| Compound | Space group | Functional | Electron effective mass [m_e] |
|---|---|---|---|
| Ca2NF | I41/amd | DFT (r2SCAN) | 0.40 |
| Bi3 Cr4 La1 O12 | Pm | r²SCAN+U | 1.20 |